Calculated properties

CoCu4Al7 (Cmm2); EAM (force field); lowest optical phonon at the zone centre (negative if imaginary): -32.81 cm⁻¹
UV2 (Fd-3m), +4.5% uniaxial strain along [001], other dimensions held; PBEsol; lowest optical phonon at the zone centre (negative if imaginary): 79.12 cm⁻¹
Np (P4/nmm); HSE06; lowest optical phonon at the zone centre (negative if imaginary): 83.93 cm⁻¹
ZrSiTe, isolated sheet, +3% uniaxial strain along a shortest lattice vector; LDA; lowest optical phonon at the zone centre (negative if imaginary): 65.39 cm⁻¹
Cs2Sn2O5 (C2/m); MACE-MPA-0 (machine-learned potential); lowest optical phonon at the zone centre (negative if imaginary): -61.15 cm⁻¹
CsCoS2 (R3m); HSE06; lowest optical phonon at the zone centre (negative if imaginary): 73.76 cm⁻¹
SnGeSi2N4 (I-4); PET-OMat-S (machine-learned potential); lowest optical phonon at the zone centre (negative if imaginary): -249.6 cm⁻¹
C4H10F4SiS2 (P21/c); rVV10; lowest optical phonon at the zone centre (negative if imaginary): 13.14 cm⁻¹
UCu2Si2 (P4/nmm); MACE-MPA-0 (machine-learned potential); lowest optical phonon at the zone centre (negative if imaginary): 28.14 cm⁻¹
Ir3Zn4 (R-3m); HSE06; lowest optical phonon at the zone centre (negative if imaginary): 71.01 cm⁻¹
Mg3PdGa2Al3 (P-62m); PBEsol; lowest optical phonon at the zone centre (negative if imaginary): 112.8 cm⁻¹
K2Li2SeTe (P4mm); SevenNet-0 (machine-learned potential); lowest optical phonon at the zone centre (negative if imaginary): 70.79 cm⁻¹
cubic perovskite BaZrO3; PBEsol; lowest optical phonon at the zone centre (negative if imaginary): 88.22 cm⁻¹; mean electronic relative permittivity: 4.933; long-wavelength refractive index (mean over directions): 2.221; birefringence (extraordinary less ordinary index): 0.000; vs measured: electronic permittivity 4
NbRu4Al3 (P4/mmm); PBEsol; lowest optical phonon at the zone centre (negative if imaginary): 147.3 cm⁻¹
LiSeAsS (Cm); PBEsol; lowest optical phonon at the zone centre (negative if imaginary): -42.84 cm⁻¹; onset of strong absorption (10 per μm): 0.580 eV; reflectance at 589 nm: 50.67 %; refractive index at 589 nm: 2.589; extinction coefficient at 589 nm: 2.848; refractive index at 193 nm: 2.058
Hg3ZnS4 (Amm2); Stillinger-Weber (force field); lowest optical phonon at the zone centre (negative if imaginary): 53.57 cm⁻¹